compound & space group & functional & remark & result \\
\hline
As1 Ca1 Cu1 & P6$_3$/mmc, no. 194 & PBEsol+D3 & - & N(E) within ~0.2 eV of E$_F$ 0.129 states/eV per atom \\
Nb1 Ru4 Y3 & P4/mmm, no. 123 & WC & doubtful & N(E) within ~0.2 eV of E$_F$ 0.464 states/eV per atom \\
Cs2 Mg2 O7 Si2 & P-31m, no. 162 & MACE-MPA-0 (machine-learned potential) & - & incompressibility 100 GPa \\
C2 La1 Pt1 & Amm2, no. 38 & PET-OMat-S (machine-learned potential) & - & modulus of rigidity (Hill average) 63.61 GPa; VRH Young's modulus 164.9 GPa; Poisson's ratio (Voigt–Reuss–Hill average) 0.297; polycrystalline longitudinal sound velocity 4.804 km s⁻¹; v$_t$ (polycrystal) 2.583 km s⁻¹; Debye temperature from elastic wave velocities 343.7 K \\